First-principles data

With LAK on r2SCAN geometries, we obtain for an O atom (bonded to 3 In and 1 Zn at 1.95 to 2.32 Å) in a-InGaZnO4 obtained at a quenching rate of 3 K ps⁻¹ (melt-quench model no. 2, without defects) (remark: such values missed their lab check; a learned potential made the glass) a ¹⁷O quadrupole coupling constant (C_Q) of 1.28 MHz.